With DFT (LDA), we obtain for neutral chromium on the titanium site (Cr_Ti) (site 1 of 2) in monoclinic Ti4VCrC4 (titanium vanadium chromium carbide) (space group C2/m, #12) (30-atom cell) an average outward relaxation of the first-neighbor shell around the defect of -0.048 Å and a displacement d_max of the most displaced host atom of 0.055 Å.
With DFT (PBE), we obtain for a neutral In-on-P antisite in wurtzite InP (space group P63mc) (36-atom cell) an average outward relaxation of the first-neighbor shell around the defect of 0.178 Å and a displacement d_max of the most displaced host atom of 0.218 Å.
Calculations on a neutral Ge vacancy in W2Si3Ge (space group Amm2) (36-atom cell) with DFT (r2SCAN) yield an average outward relaxation of the first-neighbor shell around the defect of -0.053 Å and a displacement d_max of the most displaced host atom of 0.196 Å.
Calculations on a neutral vacancy on the vanadium sublattice (v_V) in orthorhombic VMoB4 (vanadium molybdenum boride) (space group Pmmm, #47) (24-atom cell) with DFT (PBEsol) yield an average outward relaxation of the first-neighbor shell around the defect of -0.041 Å and a displacement d_max of the most displaced host atom of 0.052 Å.
With DFT (PBEsol), we obtain for a neutral vacancy on the indium sublattice (VIn) in orthorhombic InGa3As4 (indium gallium arsenide) (space group Amm2, #38) (32-atom cell) an average outward relaxation of the first-neighbor shell around the defect of -0.406 Å and a displacement d_max of the most displaced host atom of 0.492 Å.
Calculations on a neutral W vacancy (next to 6 Se) in W2Mo2Se7Te (space group P3m1) (36-atom cell) with PBE+D3(BJ) yield an average outward relaxation of the first-neighbor shell around the defect of -0.011 Å and a displacement d_max of the most displaced host atom of 0.040 Å.
Calculations on a neutral vacancy on the molybdenum sublattice (VMo) in monoclinic ZrMoSe2Te2 (space group Pm, #6) (24-atom cell) with r²SCAN+rVV10 yield an average outward relaxation of the first-neighbor shell around the defect of -0.009 Å and a displacement d_max of the most displaced host atom of 0.355 Å.
Calculations on a neutral vacancy on the selenium sublattice (VSe) (site 4 of 4) in monoclinic Mo4S3Se4Te (space group Cm, #8) (24-atom cell) with PBE+D3(BJ) yield an average outward relaxation of the first-neighbor shell around the defect of -0.038 Å and a displacement d_max of the most displaced host atom of 0.048 Å.